Simulation summary

| compound | space group | case | functional | remark | result |
|---|---|---|---|---|---|
| Sr2Ag2PBi | P3m1 | - | HSE06 | doubtful: it includes the strain energy of another functional's geometry | energy of formation -0.7 eV/atom |
| Nb5Cr | Cmmm | neutral interstitial hydrogen atom (H(i)), 24-atom simulation cell | PBEsol | - | density of states within about 0.4 eV of the Fermi level 1.130 states/eV per atom |
| Ga2STe2 | Imm2 | (100) surface, 10.3 Å film | r2SCAN+SOC | doubtful: it includes the strain energy of another functional's geometry | surface energy 0.4 J/m2 |
| Ba4LiCu2AgAs4 | Cm | - | PBEsol | - | energy of formation -0.7 eV/atom |